First-principles data

HSE06+SOC gives holes in CdSiAsP (I212121) a Seebeck coefficient at 900 K (doping 1e+18 per cm³) of 695 μV/K, a Seebeck coefficient at 900 K (doping 1e+19 per cm³) of 498 μV/K, a Seebeck coefficient at 900 K (doping 1e+20 per cm³) of 310 μV/K and a Seebeck coefficient at 900 K (doping 1e+21 per cm³) of 150 μV/K. HSE06+SOC predicts that negative charge carriers (e⁻) in ZnCdSe₂ (R3m, #160) has a Seebeck coefficient at 900 K (doping 1e+18 per cm³) of -375 μV/K, a Seebeck coefficient at 900 K (doping 1e+19 per cm³) of -189 μV/K and a Seebeck coefficient at 900 K (doping 1e+20 per cm³) of -64 μV/K.